DFT results

Crystal	Space group	Functional	ΔEf [eV per atom]
Ba₂Cr₂OSe₂F₂	No. 139	r2SCAN meta-GGA	-2.5
CaLaFeTaO₆	No. 7	r2SCAN+U	-3.2
Pd₂PtBi₄	No. 12	r2SCAN+rVV10	-0.2
TaSe₂S	No. 63	r2SCAN+rVV10	-0.7
LiScPaS4	Imma	r2SCAN meta-GGA	-1.9
Ag₂Au₃Zn₇	No. 10	r2SCAN meta-GGA	-0.1
Na2Cd2IrO6	C2/m	r2SCAN meta-GGA	-1.2
Ni₃Pt₅	No. 123	r2SCAN meta-GGA	-0.1
BaNbNiAs₂	No. 119	r2SCAN meta-GGA	-0.8
BaNi5	P6/mmm	r2SCAN meta-GGA	0.1
ordered Hf₀.₅Ti₀.₅As	No. 164	r2SCAN meta-GGA	-1.1
Pt₂Cu₅Zn	No. 55	r2SCAN meta-GGA	-0.3
MgTi₂S₄	No. 5	r2SCAN meta-GGA	-1.6
Sr₄HfN₄	No. 2	r2SCAN meta-GGA	-1.2
Ba₃InBi₃	No. 62	r2SCAN+rVV10	-1.0
SrCoGa₂	No. 63	r2SCAN meta-GGA	-0.3
Ba₂AmTiO₆	No. 225	r2SCAN meta-GGA	-3.2
MgNiAgIn	No. 216	r2SCAN meta-GGA	-0.1
MgAg₆Zn₅	No. 65	r2SCAN meta-GGA	-0.1
Mn3VS6	R3	r2SCAN meta-GGA	-1.0
Sr₂Ge₂Sb	No. 127	r2SCAN+rVV10	-0.7
V3Ru2Pt3	Immm	r2SCAN meta-GGA	-0.4
Ag₁₄AuTe	No. 38	r2SCAN meta-GGA	0.0
Ta₂NbFe₈Ga	No. 156	r2SCAN meta-GGA	-0.1